Calculated properties

With DFT (r2SCAN), we obtain for platinum monosilicide (PtSi) (space group Pnma, no. 62) (MnP structure with b < a < c, sheared on the (010) plane in the [100] direction, remaining stresses relaxed to zero) (remark: in r2SCAN the structure is unstable, or nearly so, even before it's strained; the structure may change to another form before the highest stress) a shortest Pt-Si distance (among the unstrained crystal's neighbours, at the highest stress) of 2.4 Å, a longest Pt-Si distance (among the unstrained crystal's neighbours, at the highest stress) of 3.88 Å, a shortest Pt-Pt distance (among the unstrained crystal's neighbours, at the highest stress) of 2.75 Å, a longest Pt-Pt distance (among the unstrained crystal's neighbours, at the highest stress) of 3.29 Å, a shortest Si-Si distance (among the unstrained crystal's neighbours, at the highest stress) of 2.58 Å and a longest Si-Si distance (among the unstrained crystal's neighbours, at the highest stress) of 3.21 Å.